Computed values

- intermetallic PdFe8 (I4/mmm): PET-OMat-S (machine-learned potential) compression modulus 153 GPa
- ordered Ga0.75Al0.25Sb0.25As0.75 (Amm2): PBEsol compression modulus 64 GPa
- Rb2MnCl4Br2 (I4/mmm): PBEsol compression modulus 13 GPa
- HfTa3P4 (hafnium tantalum phosphide) (Pm-3m): PET-OMAD-S (machine-learned potential) compression modulus 186 GPa
- intermetallic Hf2RuRh (P4/mmm): PBEsol compression modulus 203 GPa
- AgCu2AsS4 (Pmn21): MACE-MPA-0 (machine-learned potential) compression modulus 55 GPa
- K3Au3P2 (potassium gold phosphide) (R-3m): PBEsol compression modulus 27 GPa
- CsNaGe2H6 (Pm): PBEsol compression modulus 8 GPa
- Sc2S2Se (Immm): PET-MAD-S 1.6 (machine-learned potential) compression modulus 56 GPa
- SnGe8Si3 (Pmm2): PET-MAD-S 1.6 (machine-learned potential) compression modulus 67 GPa
- BaLaAu2As2 (barium lanthanum gold arsenide) (P-3m1): PET-OMat-S (machine-learned potential) compression modulus 62 GPa
- MgAgNiAl (F-43m): PET-OMat-S (machine-learned potential) compression modulus 100 GPa
- SrPt2B2C (I4/mmm): PBEsol compression modulus 185 GPa
- intermetallic Ir2RhPt (Pmm2): PBEsol compression modulus 338 GPa
- La2Ge2Te (R-3m): LDA compression modulus 68 GPa
- Hf2TlN (P63/mmc): PET-OMat-S (machine-learned potential) compression modulus 136 GPa
- TaTiN (P-3m1): PET-MAD-S 1.6 (machine-learned potential) compression modulus 195 GPa
- CdSnAsSb (R3m): PET-OMat-S (machine-learned potential) compression modulus 37 GPa
- intermetallic Nb2V3Ni (R-3m): PET-OMat-S (machine-learned potential) compression modulus 169 GPa
- ordered Sn0.25Ge0.75Se0.25Te0.75 (Pm): rVV10 compression modulus 24 GPa
- intermetallic Ti2Co2Cu (Immm): PBEsol compression modulus 180 GPa
- Ba3Mg2CdO6 (barium magnesium cadmium oxide) (C2): CAM-B3LYP compression modulus 83 GPa
- LaPtIrGe2 (I-4m2): PBEsol compression modulus 140 GPa
- ordered Mg1.5Zn0.5ScAu (P-4m2): PBEsol compression modulus 81 GPa